1. surface reaction MoF2_ads → MoF_ads + F_ads on single-crystal Mo(111): rev-vdW-DF2 (remark: this method puts whole depositions too far uphill) reaction energy at infinite separation of the adsorbed species 0.12 eV
2. gas-phase dissociation InMe3(thf) → InMe3 + THF, thf: tetrahydrofuran: ωB97M-V//ωB97X-D3(BJ) (remark: not checked against measurements) BDE(0 K) 0.61 eV
3. C at the Rh(111)/TiN(111) coincidence interface with N-terminated TiN, 1.00 nm² of interface per solute atom, surface cell ratio 16:13, relative rotation 13.9°, residual TiN strain -0.4% / -0.4%: RPBE (remark: the same calculation in r2SCAN missed its lab check; an idealized interface, with no sites tried inside the TiN) Rice-Wang ΔW_sep per solute, solute retained on the cleaved TiN surface (< 0 embrittling) -0.08 eV
4. defect of charge +2 consisting of holes self-trapped as a peroxide in a loosely packed amorphous InGaZnO4 network of density 5.24 g/cm³, Fermi level at the conduction band minimum, against the perfect film: DD-PBE0 (remark: a learned potential made the glass; not checked against measurements, and a related check on crystals missed) standard deviation over sites at the top of the valence band of the formation energy (charge +2) 0.42 eV
5. the gas-phase ion-pair formation e⁻ + BCl3(PMe3) → BCl3⁻ + PMe3⁺ + e⁻: ωB97M-V//ωB97X-D3(BJ) (remark: not checked against measurements) thermochemical reaction threshold ΔE(0 K) 8.63 eV
6. alpha-quartz SiO2 (P3221), C on Si's site next to interstitial Cu, charge +2, spin 1/2, about C1 symmetry, nucleus: Cu with 3 O at 1.80 to 2.14 Å and 1 Si at 2.61 Å, part of the defect and with the most spin: r²SCAN on HSE06 geometries (remark: transition-metal guests' couplings missed their lab check; much of the isotropic part may be the PAW potential's error; the orbital term is left out, and may be large) copper-63 isotropic hyperfine parameter 612 MHz
7. Zn_ad on W(110): detailed balance with unit sticking on rev-vdW-DF2 (remark: this method missed its lab check on binding energies) log10(k_des/s⁻¹) at 200 °C -1.8, log10(k_des/s⁻¹) at 300 °C 0.9, log10(k_des/s⁻¹) at 400 °C 2.8
8. Rh(PF3)3 adsorbed on Rh(111): optB88-vdW//rev-vdW-DF2 (remark: the same calculation in rev-vdW-DF2 missed its lab check; a bond is so stretched that an adsorbate may be little more than its pieces; some starts fell apart, so it may be short-lived) formation energy taking Rh(s), HF(g), PH3(g) and H2(g) as the reference states -8.30 eV